Calculated properties

## Al2Sc3N5 (C2/m, monoclinic), -3% biaxial strain parallel to (100)
DFT-PBEsol results
remark: doubtful: the gap is so narrow that the bands may be inverted
average electron effective mass: 0.27 m₀

## ScBi2AlO6 (R3)
MS2 results
average electron effective mass: 1.10 m₀

## NaBiF2I2 (P4mm)
revTPSS results
average electron effective mass: 0.33 m₀

## Al8Se5S3 (P3m1, trigonal), in the Ga8Se5S3 lattice
r2SCAN+D3(BJ) results
average electron effective mass: 0.51 m₀

## BaSnO2 (P4/nmm), on the lattice of PbSnO2
rev-vdW-DF2 results
average electron effective mass: 0.74 m₀

## GaSc2N3 (P-3m1, trigonal), ε_biax = +2.4% in the (0001) plane, all other strains zero
LAK results
average electron effective mass: 0.47 m₀

## MgCoO2 (Pmn21)
DFT-PBE results
remark: not the ground state; doubtful
average electron effective mass: 0.27 m₀

## hexagonal CsMgCl3 (P63/mmc), +1.5% uniaxial strain along [0001], other dimensions held
r2SCAN+rVV10 results
average electron effective mass: 0.37 m₀